Computed values

vdW-DF2 run on TiBr₄ on clean CoSi₂(111) with a Si-Co-Si trilayer termination, coverage 0.91 per nm², intact (remark: partly dissociated, with a bond stretched by over 18%; at best metastable, as a reacted form is lower in r2SCAN+rVV10) finished: shortest Ti-Co bond length between adsorbate and surface = 2.50 Å